At the r²SCAN+rVV10 level, Na₁₃Cd₂ [P-1, no. 2] shows a ratio of the second-greatest to the greatest of the three principal plasma energies of 0.97, a share of sunlight that a flat surface absorbs of 11 %, a transmittance of daylight through a film 10 nm thick of 68 %, a plasmonic quality −ε1/ε2 at 633 nm of 5.08, a reflectance at 633 nm of 90 % and a contrast of the reflectance between polarisations at 633 nm of 1 points.
According to r2SCAN meta-GGA, Na₃MoN₃ [Cc, no. 9] has a formation energy of -0.5 eV/atom.
At the r2SCAN meta-GGA level, HfCrB4 [P6/mmm] shows a net magnetic moment of 0.4 μB/atom.
According to r2SCAN meta-GGA, wurtzite magnesium selenide has a density of 3.27 g/cm³, an energy above competing phases of -730 meV/atom and a cohesive energy of 3.60 eV/atom. Experimentally, MgSe (phase not stated) has a density of 4.21 g/cm³ and a cohesive energy of 662 kJ/mol (heats of formation).
According to r2SCAN meta-GGA, Ni9In3H2 [P-3m1] (remark: the magnetic order is undecided) has a net magnetic moment of 0.1 μB/atom.
According to G0W0@r²SCAN, double perovskite barium indium tantalate has a computed least direct gap by G0W0, before the exciton of 6.42 eV.
According to r2SCAN meta-GGA, the (0001) surface of YNbN₂ [P6₃/mmc, no. 194] has a work function of 3.5 eV.
According to at 0 K, r²SCAN, Li2BeSiS4 [I-4] has a largest clamped Pockels coefficient r of 0.95 pm/V, a largest clamped n³r over the permittivity along the field of 1.26 pm/V and a clamped n³r in the best direction of 8.6 pm/V.